Calculated properties

* TaSi2C3(100) surface (I-4m2, #119), thickness t = 4.8 Å: MS1 calculated band gap 0.00 eV
* ordered Mg0.5Hg0.5Te (I-42d, #122), As replacing Te (As_Te), 1/20 substitution: AM05 calculated largest gap near E_F 0.773 eV, calculated gap between the highest occupied and lowest unoccupied levels 0.000 eV
* Ga2SSe2 (I4_1md, #109), neutral S interstitial (S_i), 50 atoms per supercell: r2SCAN largest displacement magnitude among host-lattice atoms 1.016 Å
* Al5Ni2TaTi2(101) surface (P4/mbm, #127), thickness t = 3.6 Å: PBEsol N(E) within ~0.2 eV of E_F 0.831 states/eV per atom
* K2NiF4-type Ca2GeO4 (I4/mmm): LDA calculated band gap 3.20 eV
* trigonal lithium niobate, Si replacing Li (Si_Li), 12.5% Si-doped: HSE06 calculated largest gap near E_F 3.420 eV, calculated gap between the highest occupied and lowest unoccupied levels 1.034 eV, net spin magnetisation per cell 3 Bohr magnetons, maximum local spin moment 0.427 Bohr magnetons [lab value: undoped LiNbO3 (R3c): optical gap = 3.79 eV]
* GaPtLa2(010) surface (P2_1/m, #11), thickness t = 6.5 Å: HSE06 calculated band gap 0.00 eV
* GaZnPdRu (F-43m, #216): HSE06 (remark: doubtful: it includes the strain energy of another functional's geometry) formation enthalpy -0.54 eV atom⁻¹
* Cd2SSe (I-42d), (110) surface, 4.2 Å film: HISS VBM depth below vacuum 6.75 eV
* Ba2SiO4 (P21/m), (010) surface, 14.2 Å film: HSE06 calculated minimum direct band gap 4.807 eV
* NiRu3 (P-6m2, #187): SevenNet-0 (machine-learned potential) Voigt–Reuss–Hill shear modulus 53.84 GPa, VRH-averaged elastic modulus E 152.2 GPa, C11 391.8 GPa, C12 308.4 GPa, C13 205.7 GPa, C33 412.6 GPa
* NiRh3La2 (R-3m, #166), Au replacing Rh (Au_Rh), 1/12 substitution: HSE06 N(E) within ~0.4 eV of E_F 0.499 states/eV per atom